First-principles data

Task: estimate the DFT (PBE) result for In substituting for Nb in NbSiC2 (P3m1) (1 in 9).
Answer: electronic DOS in a window of about ±0.4 eV centered on the Fermi energy 0.359 states/eV per atom

Task: estimate the DFT (PBE) result for the BaS2(100) surface (Cmmm) (thickness t = 4.3 Å).
Answer: ionisation energy 3.98 eV

Task: estimate the DFT (PBEsol) result for a neutral vacant Sn site (site 1 of 2) in PbSn3O8 (Cmmm) (24 atoms/cell).
Answer: net μ_spin per cell 4 Bohr magnetons and max. atomic spin moment ms 0.542 Bohr magnetons

Task: estimate the DFT (PBEsol) result for CoNiSi (F-43m).
Answer: max. atomic spin moment ms 0.938 Bohr magnetons